First-principles data

According to revTPSS, the (11-20) surface of Sn2GeSeTe2 in P3m1 (6.4 Å film) has an electron affinity of 4.16 eV. According to GGA-PBEsol, a 2D sheet of rhombohedral WS2 (1 layer) has an electron affinity of 3.65 eV. At the PBE+D3(BJ) level, a 2D sheet of ordered In0.25Ga0.75Se in Cm, monoclinic (1 layer) (remark: doubtful) shows an electron affinity of 4.11 eV. According to GGA-PBEsol, a 2D sheet of ordered GaTe0.5S0.5 has an electron affinity of 3.87 eV. According to DFT-LDA, the (11-20) surface of InAlAsSb in P3m1 (8.5 Å film) has an electron affinity of 4.16 eV. At the GGA-PBE level, the (001) surface of rutile MgF2 in P42/mnm (4.6 Å film) shows an electron affinity of 2.00 eV. At the rSCAN level, a (11-20)-oriented surface of InN (5.3 Å film) shows an electron affinity of 4.87 eV. When InN (P63mc) is measured, the electron affinity is 5.8 eV (approximate). According to r2SCAN+D3(BJ), a (110)-oriented surface of rock-salt BaO in Fm-3m, cubic (11.9 Å film) has an electron affinity of 0.76 eV. In experiments on BaO (Fm-3m), the electron affinity is 1 eV (single crystal, approximate value, optical). At the rSCAN level, a (100)-oriented surface of AlGa2As3 in Imm2, orthorhombic (10.1 Å film) shows an electron affinity of 4.35 eV. According to GGA-PBEsol, a (10-10)-oriented surface of ordered Hg0.5Zn0.5S in P63mc, hexagonal (3.4 Å film) has an electron affinity of 4.12 eV. According to GGA-PBE, a (0001)-oriented surface of Y2O3 in R-3c, rhombohedral (7.6 Å film) has an electron affinity of 1.37 eV. Experimentally, Y2O3 (Ia-3) has an electron affinity of 1.84 eV. According to r²SCAN, the (010) surface of GaAl3PAs3 in Cm (4.0 Å film) has an electron affinity of 3.65 eV. According to TPSS, a (100)-oriented surface of ordered Cd0.5Hg0.5Te in Pmn21, orthorhombic (4.6 Å film) has an electron affinity of 3.31 eV. According to r2SCAN+D3(BJ)-ATM, a sheet of As2Te3 in C2/m (3 layers) has an electron affinity of 4.23 eV. According to GGA-PBE, a (11-20)-oriented surface of wurtzite ZnTe in P63mc, hexagonal (12.8 Å film) has an electron affinity of 3.30 eV. Measurements on ZnTe (cubic, F-43m) find an electron affinity of 3.5 eV. At the DFT-LDA level, a (10-10)-oriented surface of wurtzite GeC in P63mc, hexagonal (14.0 Å film, hydrogen-capped) shows an electron affinity of 1.88 eV. At the HSE level, a 2D sheet of alpha-MgCl2 (2 layers) shows an electron affinity of 1.77 eV. According to HSE06@PBE, a 2D sheet of ordered Sn0.5Ge0.5C has an electron affinity of 2.54 eV. According to PBE0@PBE, a (110)-oriented surface of ordered Ge0.5Si0.5O2 in I41md, tetragonal (8.6 Å film) has an electron affinity of 4.57 eV. According to HSE06@PBE, a (001) slab of ZnF2 (about 8 Å thick, with Mg for the outermost Zn) has an electron affinity of 2.52 eV. At the HSE level, a (110) film of BN (about 8 Å thick) shows an electron affinity of 3.65 eV. According to PBE+D3, a (100)-oriented surface of ordered InAs0.8Sb0.2 in I-4m2, tetragonal (8.8 Å film) has an electron affinity of 3.82 eV. At the SCAN level, a (001) slab of AgCl (about 11 Å thick, with Cu for the outermost Ag) shows an electron affinity of 4.62 eV. According to HSE, a (111) slab of SrF2 (about 10 Å thick) has an electron affinity of 1.14 eV. According to GGA-PBEsol, a (10-10)-oriented surface of AlGaInAs3 in P63mc, hexagonal (3.5 Å film) has an electron affinity of 3.63 eV. At the GGA-PBEsol level, Sb substituting for Ge in a sheet of GeCrTe3 (1 in 6) (remark: doubtful) shows an electron affinity of 4.86 eV. At the rSCAN level, a (0001)-oriented surface of hexagonal-diamond Ge (13.4 Å film, hydrogen-capped) shows an electron affinity of 4.27 eV. According to HSE, a (110)-oriented surface of c-BP (8.0 Å film) has an electron affinity of 4.83 eV. At the HSE level, a sheet of BiSbS3 in R3m (1 layer) (remark: doubtful) shows an electron affinity of 5.00 eV. At the GGA-PBEsol level, a (110)-oriented surface of orthorhombic tridymite (SiO2) in C2221, orthorhombic (13.0 Å film) shows an electron affinity of 4.87 eV. Experimentally, SiO2 (phase not stated) has an electron affinity of 0.9 eV. At the AM05 level, the (11-20) surface of GaAlAsSb in R3m (6.4 Å film) shows an electron affinity of 4.62 eV. At the HSE06@PBE level, a 2D sheet of SnGeSb4Te8 in Cm, monoclinic (1 layer) (remark: doubtful) shows an electron affinity of 4.55 eV.